DFT results

crystal & space group & system & functional & remark & formation energy [eV] \\
\hline
cubic HfS$_2$ & Fd$\bar{3}$m & neutral interstitial oxygen atom, S-rich limit, 24-atom supercell & DFT (r2SCAN) & - & -0.85 \\
trigonal Mg$_2$HgZnTe$_4$ & P3m1 & neutral zinc-site vacancy, 32-atom simulation cell, with respect to the elemental phases & DFT (r2SCAN) & - & 2.76 \\
Sr2In3 & Fdd2 & neutral Sr vacancy, 30-atom cell, In-rich & DFT (PBEsol) & - & 1.37 \\
ZrTi4N2 & R-3m & neutral Zr vacancy, 28-atom cell, from the pure elements & BLYP & doubtful: it includes the strain energy of another functional's geometry & 0.65 \\
monoclinic La$_2$Cl$_5$At & Pm & neutral astatine-site vacancy, 32-atom simulation cell, with respect to the elemental phases & r2SCAN+D3(BJ)-ATM & doubtful: it includes the strain energy of another functional's geometry & 3.13 \\
trigonal CsMnO$_6$At & P312 & neutral interstitial lithium atom, 27-atom simulation cell, with respect to the elemental phases & DFT (r2SCAN) & - & -1.74 \\
cubic Be$_4$CoAl & F$\bar{4}$3m & neutral cobalt-site vacancy, 48-atom simulation cell, with respect to the elemental phases & DFT (r2SCAN) & - & 4.10 \\
tetragonal Al$_2$AsBi & I$\bar{4}$2d & neutral arsenic self-interstitial, 32-atom simulation cell, with respect to the elemental phases & r2SCAN+D4 & doubtful: it includes the strain energy of another functional's geometry & 2.49 \\